First-principles data

compound  system  functional  remark  charge-state transition level (-1/-2) under the CBM [eV]  charge-state transition level (-1/-2) referenced to the VBM [eV]
O_i in amorphous InGaZnO$_{4}$  at a site where it rests at charge 0 as a peroxide ion, with O bonded to Ga at 2.00 Å, Zn at 2.28 Å, and O bonded to Ga at 1.93 Å, Zn at 2.14 Å, In at 2.43 Å  HSE06 (relaxed in HSE06)  a learned potential made the glass; not checked against measurements, and a related check on crystals missed; one site in one model; includes a lasting rearrangement of the glass; a lower form of another sort isn't counted  1.53  0.90